## orthorhombic S4 Sn1 V1 (space group Imma)
PBEsol+DMFT results
calculated band-gap energy: 0.0 eV